Calculated properties

| crystal | space group | system | functional | cell volume per atom [Å^3/atom] |
|---|---|---|---|---|
| GdV0.125Ti0.875O3 | Pnma | randomly mixed alloy | r²SCAN+U | 11.8 |
| Ba5Nb3TaO15 | P-3m1 | randomly mixed alloy | r²SCAN | 14.4 |